An O atom (neighbours Zn at 1.88 Å (which has 3 O), Zn at 1.96 Å (4 O), Zn at 2.03 Å (4 O), Zn at 2.08 Å (4 O); 2.53 Å from the defect) with the most spin in its sphere at interstitial H (charge 0; as H on metal; nearest metals Zn at 1.7 Å, Zn at 1.7 Å, Zn at 2.8 Å, Zn at 3.0 Å and Zn at 3.1 Å) in a-In–Ga–Zn–O with cation ratio In:Ga:Zn = 1:3:6 was studied in HSE06 on r2SCAN geometries (remark: a learned potential made the glass; the structure isn't a minimum in HSE06; this form is never the stable one in HSE06), where its isotropic component of the ¹⁷O hyperfine tensor equals -19.0 MHz, its smallest-magnitude principal value of the ¹⁷O hyperfine tensor equals 37.0 MHz, its intermediate-magnitude principal value of the ¹⁷O hyperfine tensor equals 38.0 MHz and its largest-magnitude ¹⁷O A-tensor principal component equals -131 MHz. The etch step *NH + HBr(g) → Br (on 1 Ga) + *NH-H (HBr splitting its H-Br bond) on GaN(10-10) surface with one terminal Ga-F bond per top-layer Ga and one terminal N-H bond per top-layer N (0.99 nm² surface cell) was studied in r2SCAN+rVV10, where its N-H distance at the transition state (a bond that the reaction forms) equals 1.21 Å, its scissile Br–H bond length in the transition structure equals 1.76 angstrom and its lower limit of the transition-state imaginary vibrational frequency equals 373 cm⁻¹. Cl_{i} migration in zinc blende GaAs (space group F-43m) (path: the lowest for long-range travel, charge +1) was studied in DFT (PBEsol) (remark: a rival form or path lies close; the same calculation in r2SCAN missed its lab check), where its lowest eigenvalue of the saddle-point elastic dipole tensor relative to the orientation-averaged ground state (positive for lattice expansion) equals -0.3 eV, its ΔP_2 (ΔP_1 ≤ ΔP_2 ≤ ΔP_3), principal values of the saddle-point elastic dipole minus the orientation-averaged ground-state dipole, positive = expansive equals 0.7 eV and its max. principal value of the migration dipole tensor, transition state minus orientational average of the ground state (> 0 for expansion) equals 5.5 eV. the reaction SiI* → I* + Si* on Si-terminated NbSi2(10-12) was studied in rev-vdW-DF2 (remark: the saddle is mainly another motion than the bond's breaking), where its Si-I bond length in the transition state (breaking bond) equals 2.62 angstrom, its TS imaginary mode frequency with a frozen slab (absolute value) equals 27 cm⁻¹, its net atomic Bader charges summed over the adsorbate in the transition state equals -0.39 e and its ΔE_ZPE‡ for the forward reaction equals -0.01 eV. The reaction aniline → NHPh* + H* (by N-H scission) on Cu2O(100) with bridging OH at an areal density of 5.6/nm², standing in for copper's native oxide (cell footprint 1.43 nm², gas pressure set to 10 Pa) was studied in transition-state theory on optB88-vdW//r2SCAN+rVV10 (remark: r2SCAN+rVV10 missed its lab check on sticking probabilities; with estimated vibrations), where its lg(k/s⁻¹) for the reaction starting from the adsorbed state, 250 °C equals 5.9. The band of the antisymmetric deformation of CH3 bonded to N (mixed with the antisymmetric deformation of CH3 bonded to C; scissor of CH2 bonded to C and N; 7 modes per cell) at the reacting site after the step N-H* + Hf(NEtMe)4 → N-Hf(NEtMe)3* + HNEtMe on AlN(10-10) fully covered with Al–NH2 and N–H groups (one adsorbate per top-layer Al or N) (cell area 0.9 nm²) was studied in r2SCAN+rVV10 (remark: noisy force constants; the product may have lower forms), where its intensity-weighted centroid of the harmonic frequencies equals 1481 cm⁻¹ and its harmonic wavenumber ν̃ of the deuterated analogue (D instead of H) equals 1069 cm⁻¹. C at the (11-24)[1-100] symmetric tilt grain boundary in hcp Ru (substituting for Ru 1.7 Å from the boundary plane, one solute atom per 0.65 nm²) was studied in DFT (r2SCAN) (remark: this method missed its lab check), where its segregation energy with respect to the interstitial solute in bulk Ru (negative if bound) equals -0.10 eV. Within vdW-DF2, SiH2(NHtBu)2 adsorbed on bare Ir(111) (coverage 0.63 per nm², intact) (remark: at best metastable, as a reacted form is lower in r2SCAN+rVV10) is found to have a min. d(H–Ir), adsorbate H to surface Ir of 1.77 angstrom. the aqueous cleavage of the Sn-O bond of Sn(OH)3-OSn(OH)3 (a cluster model of SnO2) by oxalic acid (3 additional explicit water molecules, 1 M etchant, pathway in which the metal first binds the incoming group) was studied in PBE0-D3(BJ)/SMD//B3LYP-D4 (remark: this method missed its lab check; no saddle was found, so a constrained structure stands in for it; includes the metal's uptake of water; the metal may hold too few waters; forms with a further bridge, which can be much lower, were left out), where its TS4 Gibbs energy ΔG referenced to the separate reactants at 25 °C (Sn–O bond rupture) equals -84.5 kJ/mol. Within DD-PBE0, N on O's site in amorphous In-Zn oxide (In:Zn = 1:5) (at an O site originally bonded to Zn at 1.95 Å, Zn at 1.96 Å, Zn at 1.96 Å, Zn at 2.01 Å) (remark: a learned potential made the glass; not checked against measurements, and a related check on crystals missed; a single hole may be bound too weakly; one site in one model) is found to have a (1+/0) charge transition level below the CBM of 0.70 eV, a (0/1−) charge transition level below the CBM of 1.16 eV, a (1+/0) charge transition level above the VBM of 1.99 eV and a (0/1−) charge transition level above the VBM of 1.53 eV. Al_Ti in an amorphous-HfO2 stack between TiN(111) electrodes carrying 5.2×10¹⁴ additional O per cm² (site in the electrode's interface layer (interface 1), CN(N) = 3, CN(O) = 3, 8.6×10¹³ cm⁻²) was studied in hybrid DFT (HSE06) (remark: one site in one model; run without spin; only its sign was checked against measurements), where its ΔSBH for electrons (positive = increase in effective work function) equals -0.03 eV. Within hybrid DFT (HSE06), C on the Al site in zinc blende AlAs (space group F-43m) (q = -1) (remark: from a small supercell, whose images affect the defect strongly; the force constants are rough) is found to have an isotropic on-site force constant of C of 8.9 eV/Å². Within LAK on r2SCAN geometries, Tl-doped Ge (Fd-3m, 6.8×10²⁰ cm⁻³, 1.56 at.% substitutional Tl) (periodically doped with neutral impurities, r2SCAN cell parameters from before doping, excluding SOC, CB edge read at the L point) (remark: the same calculation in HSE06 missed its lab check) is found to have a calculated E_g(charged) − E_g(neutral) for the undoped host with as many holes in jellium of 0.003 eV, an absorption-edge blueshift for the pristine host with as many holes and a uniform compensating background of 0.592 eV, an optical effective mass for the same hole doping modelled by a uniform neutralising background instead of dopants of 0.297 mₑ and a bare plasma energy of the undoped host with the same number of holes in jellium of 1.78 eV. Within HSE06 on r2SCAN+rVV10 geometries, monoclinic (P21/c) Hf0.5Zr0.5O2 with Y on 6.25% of the cation sites, Ce on 3.12% of the cation sites and compensating vacancies on 1.56% of the O sites (stress-free, one quasi-random Zr15Hf14Y2CeO63 cell) (remark: not checked against measurements) is found to have a top of the occupied states relative to that of the polar Pca2_1 phase, anion-aligned of 0.01 eV and a conduction band minimum relative to that of the polar Pca21 phase (aligned at the anions) of 0.24 eV. Within DFT (LDA), a 4-layer stack of H-MoTe2 in AbA BcB CbC BaB stacking (anion positions in capital letters, lowest atomic plane first) (remark: not checked against measurements) is found to have an E_VBM − E_vac (top side) of -5.054 eV and a CBM energy referenced to the top-surface vacuum level of -4.291 eV. Within r2SCAN-D4//ωB97X-D3(BJ), gas-phase SiBr2 fragmenting into SiBr and atomic bromine (remark: not checked against measurements) is found to have a bond dissociation energy (BDE) at 0 K of 3.72 eV.